DFT results

Calculations on Ti_Mo at the unstable stacking fault along the 1/2[1-11] slip path on (110) in Mo (molybdenum) (Im-3m) with r²SCAN (remark: not checked against measurements) yield a segregation energy at the site closest to the fault plane (negative = bound) of 0.021 eV, a segregation energy at the lowest-energy site near the fault (negative = bound) of 0.019 eV and a change in fault energy per 1% of sites, estimated for a dilute random solid solution of 6.7 mJ/m².